Computed values

1. CsSnSbI6 [P312]: r2SCAN+rVV10 mean Bader basin volume (Cs) 41.6 Å³, mean Bader basin volume (Sn) 25.4 Å³, mean Bader basin volume (Sb) 23.5 Å³, mean Bader basin volume (I) 54.6 Å³
2. orthorhombic Sr2Au [Pnnm, No. 58]: r2SCAN meta-GGA mean Bader basin volume (Sr) 30.6 Å³, mean Bader basin volume (Au) 63.8 Å³
3. tetragonal MgAs2 [I4_122, No. 98]: r2SCAN meta-GGA mean Bader basin volume (Mg) 7.6 Å³, mean Bader basin volume (As) 32.5 Å³
4. triclinic C12H19CuN5O2S [P-1, No. 2]: r2SCAN+rVV10 mean Bader basin volume (Cu) 10.2 Å³, mean Bader basin volume (C) 8.7 Å³, mean Bader basin volume (O) 15.0 Å³, mean Bader basin volume (N) 13.3 Å³, mean Bader basin volume (H) 5.9 Å³, mean Bader basin volume (S) 28.3 Å³